Simulation summary

crystal & symmetry & system & expt. & theory & calculated direct gap E$_g$,dir [eV] \\
\hline
Ge$_3$SiO$_8$ & No. 65 & +3% biaxial strain in the (001) plane & - & PBE+D3(BJ) & 2.008 \\
RbOH & Cmcm & +2% biaxial strain in the (001) plane & - & PBE0@PBE & 5.291 \\
KI & No. 63 & on the lattice of TlI & unstrained KI (B1 (NaCl-type), Fm-3m): band gap = 6.2 eV & rev-vdW-DF2 & 3.651 \\
In3P2As & P3m1 & - & - & PBE0+D3(BJ) & 1.350 \\